Formula; Symmetry; Case; Method; Remark; Total spin moment per cell [Bohr magnetons]; Largest local spin magnetic moment μ_spin [Bohr magnetons]
CsHPtF6; C2; Ga substituting for Pt, 1 in 4; PBEsol; -; 1; 0.173
Al6BP7; R3m; neutral P interstitial, 42-atom cell; LDA; doubtful; 0.125; 0.073